Calculated properties

| formula | system | functional | remark | binding energy (positive if bound) relative to interstitial H 7.2 Å into the 4H-SiC (Fermi level at mid-gap of 4H-SiC) [eV] |
|---|---|---|---|---|
| regular C-C bond with added H near the interface of SiO2 on the polar faces of 4H-SiC (model 4) | 1.1 Å into the 4H-SiC from interface 1, the Si face, (0001), of 4H-SiC against SiO2 | DFT-HSE06 | one site in one model; the passivant doesn't stay bonded at the defect; not checked against measurements | 1.50 |